DFT results

We ran HSE06 on Cs2ScGaCl6 (cesium scandium gallium chloride) in Fm-3m, cubic and found that its calculated band gap is 3.82 eV.

We ran r2SCAN on Y2ScZrSb2 (yttrium scandium zirconium antimonide) in P-4m2, tetragonal and found that its formation energy is -0.97 eV/atom.

We ran PBE on Mg6Pd intermetallic in I4/mmm, tetragonal and found that its volume is 21.0 Å³/atom.

We ran r2SCAN on Fe4ZnB4 (iron zinc boride) in Immm, orthorhombic and found that its density is 7.03 g/cm³, its energy above competing phases is 36 meV/atom, its cohesive energy is 5.19 eV/atom and its states at Fermi level is 0.31 per eV per atom.

We ran r2SCAN on MgCdO2 (magnesium cadmium oxide) in Pna2_1, orthorhombic and found that its volume is 13.8 Å³/atom.

When Cl2NbSe2Ta in P3m1, trigonal (temperature: 300) is calculated with r2SCAN+D4, the lattice thermal conductivity in r2SCAN with dispersion forces at 300 K in the best direction is 48.8 W/(m K), the ratio of the lattice thermal conductivity in r2SCAN with dispersion forces at 300 K in the best direction to that in the worst is 74.2, the mean lattice thermal conductivity with one isotope of each element at 300 K by the Boltzmann equation in r2SCAN is 34.54 W/(m K), the mean width of the phonons, as a share of their frequency, in r2SCAN with dispersion forces at 300 K is 0.3 %, the share of the heat-carrying phonons' scattering that is by four-phonon collisions at 300 K by the Boltzmann equation in r2SCAN is 4 % and the free path beyond which half of the heat is carried at 300 K by the Boltzmann equation in r2SCAN is 119.2 nm.

We ran r2SCAN on InTiNbN4 (indium titanium niobium nitride) in Cmc2_1, orthorhombic and found that its volume is 11.2 Å³/atom.

When NiAs-type rhodium monotelluride is calculated with r2SCAN, the plasma energy in r2SCAN is 5.73 eV, the resistivity at 300 K of a square wire 8 nm wide in r2SCAN is 31.8 μΩ cm, the phonon-limited resistivity at 77 K by Ziman's formula in r2SCAN is 4.86 μΩ cm, the rise of the phonon-limited resistivity with temperature at 300 K in r2SCAN is 0.35 % per K, the Drude lifetime of the electrons at 300 K is 6.0 fs and the ratio of the highest to the lowest resistivity by direction in r2SCAN is 1.25.

We ran LDA, of the electrons alone, at long wavelengths on FO6P2Y in C2, monoclinic and found that its refractive index is 1.636 and its birefringence is 0.051.

We ran r2SCAN+rVV10 on OsPdAs4 (osmium palladium arsenide) in Fdd2, orthorhombic and found that its magnetic moment is 0.00 μB/atom.

When CaLaRu4Si4 (calcium lanthanum ruthenium silicide) in P4/mmm, tetragonal is calculated with r2SCAN, the density is 6.64 g/cm³, the energy above competing phases is 4 meV/atom, the cohesive energy is 5.85 eV/atom and the states at Fermi level is 0.44 per eV per atom.

When NaCo2AuO4 (sodium cobalt gold oxide) in P-6m2, hexagonal (temperature: 300) is calculated with Boltzmann equation in PET-OMat, on a structure that the potential relaxed and DFT didn't, the mean lattice thermal conductivity at 300 K by the Boltzmann equation in a learned potential is 29.34 W/(m K), the lattice thermal conductivity in its best direction at 300 K by the Boltzmann equation in a learned potential is 41.33 W/(m K), the lattice thermal conductivity in its worst direction at 300 K by the Boltzmann equation in a learned potential is 5.36 W/(m K), the ratio of the best direction's lattice thermal conductivity to the worst's at 300 K by the Boltzmann equation in a learned potential is 7.71, the mean lattice thermal conductivity with one isotope of each element at 300 K by the Boltzmann equation in a learned potential is 29.36 W/(m K) and the mean width of the phonons, as a share of their frequency, at 300 K by the Boltzmann equation in a learned potential is 0.7 %.

When LiAgO2 (lithium silver oxide) in Pnma, orthorhombic is calculated with r2SCAN, the volume is 11.2 Å³/atom.

We ran r2SCAN+rVV10 on InTaOF4 in C2 and found that its formation energy is -2.98 eV/atom.

When MoBeB (molybdenum beryllium boride) in P-6m2, hexagonal is calculated with phonons alone in r2SCAN, at 300 K, the mean free path of electrons at 300 K in r2SCAN is 11.7 nm.

We ran r2SCAN+rVV10 on BeO6Si2Zn in R-3, rhombohedral (remark: without LO-TO splitting) and found that its highest zone-center phonon is 1083 cm-1.

We ran r2SCAN on NbCuBe in Imma and found that its largest atomic moment is 0.51 μB, its magnetisation is 0.00 T, its size of the spin polarisation at Fermi level is 0.0 % and its lead of parallel spins over the best other order is -9 meV per magnetic atom.

Experimentally, Cd0.8Zn0.2Te (alloy, F-43m) has an optical gap of 1.57 eV (300 K, transmission cut-on energy, optical transmission). We ran derived from HSE06 and from r2SCAN's bands fitted to HSE06's (with spin-orbit coupling) on Cd4ZnTe5 (cadmium zinc telluride) in I-4, tetragonal (temperature: 300, bands: hse06, carriers: electrons, doping: 19) and found that its calculated band gap with spin-orbit coupling is 1.39 eV.

We ran r2SCAN on F12LuNa3Sb2 in Pc, monoclinic and found that its density is 5.11 g/cm³, its energy above competing phases is 41 meV/atom and its cohesive energy is 4.36 eV/atom.

We ran PBEsol, Reuss's bound at 300 K on Al5C6N4Si5 in P3m1, trigonal and found that its Reuss bulk modulus at 300 K by PBEsol is 198.7 GPa.

We ran HSE06 on Cd7Cl2Se6 in Pm, monoclinic and found that its calculated band gap is 1.72 eV.

We ran r2SCAN on Pb(BF4)F in Cm and found that its electronic permittivity is 2.44, its lowest optical vibration at Γ is 65 cm⁻¹, its highest vibration at Γ, with the longitudinal shift is 1160 cm⁻¹ and its mean frequency of the polar vibrations is 77 cm⁻¹.

We ran r2SCAN on RhSSb in P2_13, cubic (remark: without LO-TO splitting) and found that its highest zone-center phonon is 345 cm-1.

We ran r2SCAN on SrRhIr intermetallic in Imma, orthorhombic and found that its volume is 19.0 Å³/atom.

When K2AgAlAs2 (potassium silver aluminum arsenide) in Ibam, orthorhombic is calculated with r2SCAN+rVV10, the volume is 24.7 Å³/atom.

When CFLa2 in P-3m1, trigonal is calculated with PBEsol, the phonon-limited resistivity at 300 K along the best direction is 105.36 μΩ cm, the ratio of the highest to the lowest resistivity by direction is 5.09, the phonon-limited resistivity at 77 K by Ziman's formula is 20.09 μΩ cm, the rise of the phonon-limited resistivity with temperature at 300 K is 0.382 % per K, the Drude lifetime of the electrons at 300 K is 7.8 fs and the plasma energy in PBEsol is 2.08 eV.

When Y2GeN2 in P4/nmm is calculated with r2SCAN+rVV10, from the Fermi surface, the mean plasma frequency is 5.90 eV.

We ran HSE06 on AsBe3P in Cc, monoclinic and found that its calculated least direct gap is 1.19 eV.

When AlS3Si in P-31m, trigonal is calculated with r2SCAN+rVV10, the density is 2.56 g/cm³, the energy above competing phases is 47 meV/atom and the cohesive energy is 4.48 eV/atom.

We ran a calculation of effective masses (r2SCAN on HSE06's structure, without spin-orbit coupling) on Al2TeO6 in P-31m and found that its hole mass in the lightest direction is 0.65 mₑ, its hole mass in the heaviest direction is 8.86 mₑ, its holes' distance to the next band at their edge is 0.60 eV, its least vertical distance from the electrons' band to the next, near its edge, in r2SCAN is 5.00 eV and its holes' least distance to the next band, among the states near their edge is 0.34 eV.

We ran r2SCAN, of the electrons alone, at long wavelengths on Ca2Ta2O7 in P21 and found that its refractive index is 2.041 and its birefringence is 0.076.

When CsF5 (cesium fluoride) in Imm2, orthorhombic is calculated with r2SCAN with independent particles and HSE06's gap, where absorption reaches 1 per μm, the photon energy at which absorption reaches 1 per μm is 4.51 eV.